DFT results

crystal & space group & system & functional & remark & result \\
\hline
Ta$_{2}$V$_{2}$Si$_{4}$As$_{3}$P & I4mm, #107 & - & r2SCAN+SOC & - & density of states within about 0.4 eV of the Fermi energy 0.243 states/eV per atom \\
ZrTi4NbN6 & P3m1 & - & PBEsol & - & density of states within about 0.4 eV of the Fermi energy 0.401 states/eV per atom \\
Mg$_{15}$Rh$_{3}$Cu$_{2}$Hg & C2/m, #12 & - & r2SCAN & - & density of states within about 0.4 eV of the Fermi energy 0.401 states/eV per atom; G$_{H}$ 24.73 GPa; Young's modulus E in the Hill approximation 65.23 GPa; highest zone-center phonon frequency of the computed cell 339.9 cm⁻¹; ΔH$_{mix}$ relative to Mg$_{5}$RhCu (P4/mmm) and Mg$_{5}$RhHg (P4/mmm) 1.898 meV atom⁻¹; ν$_{VRH}$ 0.319 \\
layered perovskite Sr2RuO4 & I4/mmm & Fe substituting for Ru, 1 in 5 & PBEsol & doubtful: two programs disagree under PBEsol & density of states within about 0.4 eV of the Fermi energy 0.437 states/eV per atom; net spin magnetic moment per cell 3.52 μ_B; maximum local spin moment 3.577 μ_B \\
FeGaGe & Fddd, #70 & - & r2SCAN+rVV10 & - & density of states within about 0.4 eV of the Fermi energy 0.416 states/eV per atom; spin polarization near E$_{F}$ -14.94 %; maximum local spin moment 1.738 μ_B \\
Ta$_{4}$VNi & Amm2, #38 & - & PBEsol & - & density of states within about 0.4 eV of the Fermi energy 1.088 states/eV per atom; ΔH$_{mix}$ relative to V$_{5}$Ni (Cmmm) and Ta$_{5}$Ni (Cmmm) 5.770 meV atom⁻¹ \\
NiPtFe2N & P4/mmm, no. 123 & Pd on the Ni site (Pd_Ni), 1 out of 6 & PBEsol & - & density of states within about 0.4 eV of the Fermi energy 0.826 states/eV per atom; spin polarization near E$_{F}$ -52.37 %; net spin magnetic moment per cell 36.38 μ_B; maximum local spin moment 2.458 μ_B \\
Ba$_{2}$Ag$_{3}$Sn$_{5}$ & C222, #21 & La-on-Ba substitution (La$_{Ba}$), 1 in 6 & r2SCAN & - & density of states within about 0.4 eV of the Fermi energy 0.368 states/eV per atom \\
Ca$_{2}$Mg$_{10}$Al$_{3}$Ga & C2, #5 & - & HSE06 & - & density of states within about 0.4 eV of the Fermi energy 0.300 states/eV per atom \\
MgLaPt$_{4}$Al$_{2}$ & R$\bar{3}$m, #166 & neutral interstitial Pt (Pt$_{i}$), 32-atom cell & HSE06 & - & density of states within about 0.4 eV of the Fermi energy 0.318 states/eV per atom \\
Sb$_{4}$SeTe$_{5}$ & Imm2, #44 & - & HSE06 & doubtful: the cells may differ in a second way, such as a distortion that only some of them made, so their differences needn't come from the stated change & density of states within about 0.4 eV of the Fermi energy 0.509 states/eV per atom \\
Pd$_{2}$CuSn & P4/mmm, #123 & Pb-on-Sn substitution (Pb$_{Sn}$), 25% Pb & r2SCAN+rVV10 & - & density of states within about 0.4 eV of the Fermi energy 0.377 states/eV per atom \\
In$_{8}$P$_{7}$As & Pmmm, #47 & neutral Li interstitial defect (Li$_{i}$), 32-atom cell & HSE12s & - & density of states within about 0.4 eV of the Fermi energy 0.331 states/eV per atom \\
SrPd$_{2}$Ga$_{5}$ & Immm, #71 & La-on-Sr substitution (La$_{Sr}$), 1 in 4 & PBEsol & - & density of states within about 0.4 eV of the Fermi energy 0.315 states/eV per atom \\
TaNbW$_{2}$S$_{8}$ & P$\bar{6}$m2, #187 & - & optB88-vdW & - & density of states within about 0.4 eV of the Fermi energy 0.362 states/eV per atom \\
V$_{6}$IrGe & Pm$\bar{3}$, #200 & - & r2SCAN+SOC & - & density of states within about 0.4 eV of the Fermi energy 0.936 states/eV per atom \\